DFT results

PBEsol ΔSCF on r2SCAN+rVV10 geometries gives a surface Ni atom (bonded to 4 Si, and to C of the adsorbate; 0.3 Å above the adsorbate-free surface's top heavy atom; one of 2 alike) beside intact adsorbed W(CO)6 on bare NiSi(010), in the setting Pnma, whose b is the shortest axis (coverage 0.89 per nm²) (remark: its lab check passed, but had no case like this; the thin slab distorts; the surface is metastable, as it has a lower form; a bond of the surface opens) a core-level Ni 2p3/2 binding-energy shift (relative to the substrate's own line) of -0.33 eV.